Compound  Symmetry  Method  Result
O$_{6}$Sr$_{2}$UZr  P2$_{1}$/c, no. 14  r2SCAN+U  average Bader charge of Sr 1.61 e; average Bader charge of U 2.52 e; average Bader charge of Zr 2.65 e; average Bader charge of O -1.40 e
O$_{4}$PbTc  P2$_{1}$/c, no. 14  r2SCAN meta-GGA  average Bader charge of Pb 1.53 e; average Bader charge of Tc 2.40 e; average Bader charge of O -0.98 e
GePt$_{5}$Sb  P4/mmm, no. 123  r2SCAN meta-GGA  average Bader charge of Pt -0.37 e; average Bader charge of Ge 0.86 e; average Bader charge of Sb 1.01 e
CdNa$_{3}$SbSe$_{4}$  P2$_{1}$/c, no. 14  r2SCAN+rVV10  average Bader charge of Na 0.86 e; average Bader charge of Cd 0.73 e; average Bader charge of Sb 0.92 e; average Bader charge of Se -1.05 e
Cu$_{4}$MgY  F$\bar{4}$3m, no. 216  r2SCAN meta-GGA  average Bader charge of Y 1.56 e; average Bader charge of Mg 1.51 e; average Bader charge of Cu -0.77 e
Sc3SiN2  P63/mmc  r2SCAN meta-GGA  average Bader charge of Sc 1.72 e; average Bader charge of Si -1.28 e; average Bader charge of N -1.93 e
LiAgAt2  P3m1  r2SCAN+rVV10  average Bader charge of Li 0.89 e; average Bader charge of Ag 0.24 e; average Bader charge of At -0.57 e
C$_{19}$H$_{14}$N$_{2}$  P$\bar{1}$, no. 2  r2SCAN+rVV10  average Bader charge of C 0.09 e; average Bader charge of H 0.06 e; average Bader charge of N -1.29 e
Am$_{2}$I$_{3}$O  C2/m, no. 12  r2SCAN+rVV10  average Bader charge of Am 1.63 e; average Bader charge of O -1.36 e; average Bader charge of I -0.63 e
Ge$_{4}$Ho$_{4}$Li  Pnma, no. 62  r2SCAN meta-GGA  average Bader charge of Li 0.86 e; average Bader charge of Ho 1.49 e; average Bader charge of Ge -1.71 e
As$_{2}$CrRu  Pmn2$_{1}$, no. 31  r2SCAN meta-GGA  average Bader charge of Cr 0.96 e; average Bader charge of Ru -0.05 e; average Bader charge of As -0.46 e
Ca5Cd3  P4/mmm  r2SCAN meta-GGA  average Bader charge of Ca 1.19 e; average Bader charge of Cd -1.99 e